Simulation summary

Crystal; Symmetry; System; Theory; Result
Ta₄Nb₂VC₇ (tantalum niobium vanadium carbide); R3m; substitutional Si on the C site (Si_{C}) (site 6 of 7), with 4.76% silicon; GGA-PBEsol; DOS within ~0.4 eV of EF 0.370 states/eV per atom
AgCuSn intermetallic; I4/mmm; (100) slab, 4.1 Å slab; r²SCAN; work function φ 4.4 eV